bare (0001) face of ruthenium, reaction HfCl4 → HfCl3* + Cl* at a full inhibitor layer of imidazole (bound by imidazole → C3H3N2* + ½ H2; 4.4 per nm²), 1.57 nm² cell by rev-vdW-DF2//r2SCAN+rVV10 (remark: not checked against measurements; the inhibitors move aside, over an unknown barrier) => ΔE, separated reactants → adsorbed products -1.00 eV
OH-terminated amorphous HfO$_2$ (6.7 OH nm⁻²), reaction [C8H17S]* + Hf(NMe2)4 → NMe2* + [C8H17S]Hf(NMe2)3 (Hf(NMe2)4 = tetrakis(dimethylamido)hafnium) at a full inhibitor layer of 1-octanethiol (bound by OctSH + OH* → C8H17S* + H2O; 4.2 per nm²), 1.19 nm² cell by ωB97M-V//r2SCAN+rVV10 (remark: not checked against measurements; one patch of a glass that a learned potential made) => ΔE, separated reactants → adsorbed products 1.68 eV